crystal & space group & system & functional & remark & formation energy with Fermi level in mid gap [eV] \\
\hline
ordered Ga1.75Al0.25O3 & P-1 & V(Al), at the allowed chemical potentials that minimize its formation energy & r2SCAN with HSE06 band edges & - & 5.47 \\
ordered In1.5Ga0.5O3 & Ia-3 & Mg(Ga), at the allowed chemical potentials that minimize its formation energy & r2SCAN with HSE06 band edges & further charges may be stable & 1.30 \\
AgGeSbO5 & C2/c & Sb(Ag), at the allowed chemical potentials that minimize its formation energy & r2SCAN with HSE06 band edges & further charges may be stable & 0.72 \\
Al2La4O9 & P2_1/c & V(O), lattice site 4e (0.43, 0, 0.11), growth environment where the defect forms most readily & r2SCAN with HSE06 band edges & further charges may be stable & -1.16 \\